1. gas-phase dissociative electron attachment e⁻ + Zr(NMe2)(OH)2 → Zr(NMe2)(OH)⁻ + OH: CCSD(T)//ωB97X-D3(BJ) (remark: not checked against measurements) thermochemical reaction threshold ΔE(0 K) 5.19 eV
2. gas-phase ion-pair formation e⁻ + BMe2(CH2tBu) → BMe(CH2tBu)⁺ + CH3⁻ + e⁻: r2SCAN-D4//ωB97X-D3(BJ) (remark: not checked against measurements) thermochemical reaction threshold ΔE(0 K) 9.92 eV
3. dissociation of an isolated TaO2Br molecule into TaOBr and O⁻ upon capture of a free electron: ωB97M-V//ωB97X-D3(BJ) (remark: not checked against measurements; a ground state's spin is unsure) thermochemical reaction threshold ΔE(0 K) 5.44 eV
4. electron-impact cracking of MoHCl gas to MoH⁺ + Cl + 2e⁻: B2GP-PLYP-D3(BJ)//ωB97X-D3(BJ) (remark: not checked against measurements) thermochemical reaction threshold ΔE(0 K) 11.48 eV
5. the gas-phase dissociative electron attachment e⁻ + SiHMe(OEt)2 → SiMe(OEt)2⁻ + H: PBE0-D3(BJ)//ωB97X-D3(BJ) (remark: not checked against measurements) thermochemical reaction threshold ΔE(0 K) 2.81 eV
6. the gas-phase ion-pair formation e⁻ + IrBr(CO)2 → Ir(CO)2⁺ + Br⁻ + e⁻: B2GP-PLYP-D3(BJ)//ωB97X-D3(BJ) (remark: not checked against measurements; a ground state's spin is unsure) thermochemical reaction threshold ΔE(0 K) 8.78 eV
7. CH3CHI⁻ + H dissociation channel of electron attachment to an isolated C2H5I molecule, parent molecule: iodoethane: ωB97M-V//ωB97X-D3(BJ) (remark: not checked against measurements) thermochemical reaction threshold ΔE(0 K) 3.25 eV
8. gas-phase dissociative electron attachment e⁻ + InCl2(StBu) → InCl(StBu) + Cl⁻: ωB97M-V//ωB97X-D3(BJ) (remark: not checked against measurements) thermochemical reaction threshold ΔE(0 K) 0.27 eV
9. the gas-phase ion-pair formation e⁻ + GeCl3(dmp) → GeCl3⁻ + dmp⁺ (rearranged) + e⁻, dmp: 3-dimethylaminopropyl: r2SCAN-D4//ωB97X-D3(BJ) (remark: not checked against measurements) thermochemical reaction threshold ΔE(0 K) 4.49 eV
10. gas-phase dissociative ionization e⁻ + SiMe3(acac) → SiMe2(acac) + CH3⁺ + 2 e⁻, acac: acetylacetonato: PBE0-D3(BJ)//ωB97X-D3(BJ) (remark: not checked against measurements) thermochemical reaction threshold ΔE(0 K) 11.72 eV
11. O⁺ fragment ion production via e⁻ + RhOCl2 → RhCl2 + O⁺ + 2e⁻ in the gas phase: PBE0-D3(BJ)//ωB97X-D3(BJ) (remark: not checked against measurements) thermochemical reaction threshold ΔE(0 K) 17.20 eV
12. gas-phase dissociative ionization e⁻ + C6H5I → Ph + I⁺ + 2 e⁻, parent molecule: iodobenzene: ωB97M-V//ωB97X-D3(BJ) thermochemical reaction threshold ΔE(0 K) 13.15 eV